Compound; System; Theory; Lowest optical phonon at the zone centre (negative if imaginary) [cm⁻¹]
ε-Fe; -1.5% strain applied along the [11-20] axis; EAM (force field); 92.66